Crystal, Case, Functional, Remark, Ga 1s BE shift (initial state only) vs. mean Ga BE of the defect-free film [eV], Initial-state Ga 1s core-level shift (CLS) from the same atom's binding energy in the pristine structure [eV]
"a-InGaZnO4 (low density, 5.24 g/cc)", "Ga atom (neighbours O at 1.82, 1.84 and 1.90 Å; H at 1.56 Å; nearest metal Zn at 3.09 Å; 1.56 Å from the defect) at interstitial H (charge -1; as H on metal; nearest metals Ga at 1.6 Å, Zn at 3.1 Å, Zn at 3.2 Å, Ga at 3.2 Å and Zn at 3.3 Å)", DFT-r2SCAN, "not checked against measurements; a learned potential made the glass; usually not the lowest form at this charge; without the cell's charged background, about 0.2 eV higher per unit of positive charge; with the core hole its sign may differ", -0.54, -0.36